Within r²SCAN+rVV10, GaZrBr7 (space group Pc) is found to have a shear modulus of 4.5 GPa, a Young's modulus of 11.7 GPa, a Poisson ratio of 0.30, a density of 3.73 g/cm³, a hydrostatic bulk modulus of 9.1 GPa and a universal anisotropy index of 2.1.
La4NiPt3 (space group Pmm2) was studied in DFT-r2SCAN, where its shear modulus equals 20.4 GPa, its Young's modulus equals 56.6 GPa, its Poisson ratio equals 0.38, its density equals 10.1 g/cm³, its hydrostatic bulk modulus equals 80.7 GPa and its universal anisotropy index equals 0.62.
Within DFT-r2SCAN, Ba2Ir3O8 (space group C2/m) is found to have a shear modulus of 34.3 GPa, a Young's modulus of 94.0 GPa, a Poisson ratio of 0.37, a density of 8.27 g/cm³, a hydrostatic bulk modulus of 115 GPa and a universal anisotropy index of 2.2.
La2Mo2O9 (space group P1) was studied in DFT-r2SCAN, where its shear modulus equals 35.8 GPa, its Young's modulus equals 94.1 GPa, its Poisson ratio equals 0.31, its density equals 5.49 g/cm³, its hydrostatic bulk modulus equals 82.4 GPa and its universal anisotropy index equals 0.49.
CoFeAlS4 (space group P4_122) was studied in DFT-r2SCAN, where its shear modulus equals 51.1 GPa, its Young's modulus equals 131 GPa, its Poisson ratio equals 0.28, its density equals 3.85 g/cm³, its hydrostatic bulk modulus equals 99.9 GPa and its universal anisotropy index equals 0.21.
Within r²SCAN+rVV10, CsBeI3 (space group C2/m) is found to have a shear modulus of 6.4 GPa, a Young's modulus of 16.3 GPa, a Poisson ratio of 0.28, a density of 4.39 g/cm³, a hydrostatic bulk modulus of 11.8 GPa and a universal anisotropy index of 0.69.
Na4CP2O7·2H2O (space group P-4) was studied in r²SCAN+rVV10, where its shear modulus equals 21.9 GPa, its Young's modulus equals 56.0 GPa, its Poisson ratio equals 0.28, its density equals 2.34 g/cm³, its hydrostatic bulk modulus equals 41.6 GPa and its universal anisotropy index equals 0.33.
Nd3TaO7 (space group C222_1) was studied in DFT-r2SCAN, where its shear modulus equals 77.2 GPa, its Young's modulus equals 196 GPa, its Poisson ratio equals 0.27, its density equals 7.45 g/cm³, its hydrostatic bulk modulus equals 132 GPa and its universal anisotropy index equals 0.41.
Sr2Cu3InGa4 (space group P-4m2) was studied in DFT-r2SCAN, where its shear modulus equals 34.6 GPa, its Young's modulus equals 88.6 GPa, its Poisson ratio equals 0.28, its density equals 6.34 g/cm³, its hydrostatic bulk modulus equals 66.9 GPa and its universal anisotropy index equals 0.49.
WFe2Pt3 (space group P4/mmm) was studied in DFT-r2SCAN, where its shear modulus equals 121 GPa, its Young's modulus equals 311 GPa, its Poisson ratio equals 0.29, its density equals 17 g/cm³, its hydrostatic bulk modulus equals 241 GPa and its universal anisotropy index equals 0.63.
Within r²SCAN+rVV10, Y3CoBi (space group P2_1/m) is found to have a shear modulus of 31.7 GPa, a Young's modulus of 81.7 GPa, a Poisson ratio of 0.29, a density of 6.86 g/cm³, a hydrostatic bulk modulus of 63.6 GPa and a universal anisotropy index of 0.48.
HfMnAu4 (space group C2/m) was studied in DFT-r2SCAN, where its shear modulus equals 45.9 GPa, its Young's modulus equals 125 GPa, its Poisson ratio equals 0.36, its density equals 16 g/cm³, its hydrostatic bulk modulus equals 144 GPa and its universal anisotropy index equals 2.7.